- In-Ga-Zn oxide (amorphous, 1:2:1 metal atomic ratio), Zn atom (bonded to 4 O; 3.94 Å from the defect) at an O vacancy (charge +2; the missing O was bonded to 1 In, 1 Ga and 1 Zn; nearest metals Ga at 1.9 Å, Zn at 2.1 Å, In at 3.0 Å, In at 3.1 Å and In at 3.4 Å): r2SCAN (remark: such values missed their lab check; a learned potential made the glass; the structure isn't a minimum in HSE06; includes a lasting rearrangement of the glass) C_Q (e²qQ/h) of ⁶⁷Zn 25.2 MHz, quadrupolar asymmetry parameter η_Q 0.73
- Ga-Zn-O in the amorphous phase (Ga:Zn at. ratio 1:5), Zn atom (bonded to 4 O at 1.94 to 2.23 Å), non-defective cell, melt-quench realization 3: r²SCAN with semicore states (remark: such values missed their lab check; a learned potential made the glass) C_Q (e²qQ/h) of ⁶⁷Zn 22.2 MHz
- Ga-Zn-O in the amorphous phase (Ga:Zn at. ratio 1:2), Zn atom (bonded to 4 O at 1.93 to 1.99 Å) (the higher in coupling of 2 such), non-defective cell, melt-quench realization 6: LAK on r²SCAN geometries (remark: such values missed their lab check; a learned potential made the glass) C_Q (e²qQ/h) of ⁶⁷Zn 11.4 MHz
- amorphous In-Ga-Zn oxide (In:Ga:Zn = 2:1:2), Zn atom (bonded to 4 O at 1.92 to 2.06 Å), defect-free, quenched sample 5: LAK on r²SCAN geometries (remark: such values missed their lab check; a learned potential made the glass) C_Q (e²qQ/h) of ⁶⁷Zn -20.4 MHz
- In-Ga-Zn oxide (amorphous, 1:1:2 metal atomic ratio), Zn atom (bonded to 4 O; 3.07 Å from the defect) at an O vacancy holding one H (charge -1; as H on metal; the missing O was bonded to 1 In, 1 Ga and 1 Zn; nearest metals Ga at 1.7 Å, In at 2.2 Å, Zn at 2.4 Å, Zn at 3.1 Å and Zn at 3.2 Å): r2SCAN (remark: such values missed their lab check; a learned potential made the glass; it may ionize in a larger cell; metals trap two of the electrons, and in HSE06 such forms are almost never as stable as charge +1) C_Q (e²qQ/h) of ⁶⁷Zn -28.3 MHz, quadrupolar asymmetry parameter η_Q 0.10
- In-Ga-Zn oxide (amorphous, 1:4:1 metal atomic ratio), Zn atom (bonded to 4 O at 1.89 to 2.15 Å), non-defective cell, melt-quench realization 5: LAK on r²SCAN geometries (remark: such values missed their lab check; a learned potential made the glass) C_Q (e²qQ/h) of ⁶⁷Zn -30.0 MHz
- In-Zn-O in the amorphous phase (In:Zn at. ratio 2:1), Zn atom (bonded to 4 O and 1 H; to 4 O without the defect; 1.74 Å from the defect) at an O vacancy holding one H (charge -1; as H on metal; the missing O was bonded to 2 In and 1 Zn; nearest metals In at 1.4 Å, In at 2.0 Å, Zn at 3.1 Å, Zn at 3.2 Å and In at 3.7 Å): LAK on r²SCAN geometries (remark: such values missed their lab check; a learned potential made the glass; metals trap two of the electrons, and in HSE06 such forms are almost never as stable as charge +1; includes a lasting rearrangement of the glass; the sign means little, as η is near 1) C_Q (e²qQ/h) of ⁶⁷Zn 14.6 MHz
- Ga-Zn-O in the amorphous phase (Ga:Zn at. ratio 2:1), Zn atom (bonded to 5 O; to 4 O without the defect; 2.64 Å from the defect) at interstitial H (charge +1; as a hydroxyl; nearest metals Zn at 2.4 Å, Ga at 2.4 Å, Ga at 2.5 Å, Zn at 2.6 Å and Ga at 2.7 Å): HSE06 on r²SCAN geometries (remark: such values missed their lab check; a learned potential made the glass) C_Q (e²qQ/h) of ⁶⁷Zn -29.4 MHz
- In-Zn-O in the amorphous phase (In:Zn at. ratio 1:3), Zn atom (bonded to 4 O; 3.66 Å from the defect) (the lower in coupling of 2 such) at interstitial H (charge +1; as a hydroxyl; nearest metals Zn at 2.3 Å, Zn at 2.4 Å, Zn at 2.5 Å, Zn at 2.8 Å and In at 3.3 Å): LAK on r²SCAN geometries (remark: such values missed their lab check; a learned potential made the glass; includes a lasting rearrangement of the glass) C_Q (e²qQ/h) of ⁶⁷Zn -26.8 MHz
- In-Ga-Zn oxide (amorphous, 2:3:1 metal atomic ratio), Zn atom (bonded to 4 O; to 5 O without the defect; 3.85 Å from the defect) at an O vacancy (charge +2; the missing O was bonded to 1 In and 2 Ga; nearest metals Ga at 2.2 Å, In at 2.2 Å, Ga at 2.8 Å, Zn at 3.0 Å and In at 3.1 Å): LAK on r²SCAN geometries (remark: such values missed their lab check; a learned potential made the glass) C_Q (e²qQ/h) of ⁶⁷Zn 27.2 MHz
- Ga-Zn-O in the amorphous phase (Ga:Zn at. ratio 1:1), Zn atom (bonded to 4 O; to 3 O without the defect; 2.19 Å from the defect) at interstitial H (charge -1; as a hydroxyl; nearest metals Zn at 2.2 Å, Zn at 2.3 Å, Ga at 2.4 Å, Ga at 2.5 Å and Zn at 2.6 Å): LAK on r²SCAN geometries (remark: such values missed their lab check; a learned potential made the glass; metals trap two of the electrons; includes a lasting rearrangement of the glass; the sign means little, as η is near 1) C_Q (e²qQ/h) of ⁶⁷Zn 11.8 MHz
- In-Ga-Zn oxide (amorphous, 3:1:1 metal atomic ratio), Zn atom (with a share of the trapped electrons; neighbours O at 1.89, 1.98 and 2.27 Å; nearest metal Ga at 2.33 Å; 1.76 Å from the defect) at an O vacancy with one H 3.9 Å away (charge -1; as H on metal; the missing O was bonded to 2 In and 1 Zn; the metals nearest to the vacant site are Ga at 1.1 Å, Zn at 1.8 Å, Zn at 2.0 Å, In at 3.3 Å and Zn at 3.4 Å): r2SCAN (remark: such values missed their lab check; a learned potential made the glass; it may ionize in a larger cell; metals trap two of the electrons, and in HSE06 such forms are almost never as stable as charge +1) C_Q (e²qQ/h) of ⁶⁷Zn 35.4 MHz, quadrupolar asymmetry parameter η_Q 0.75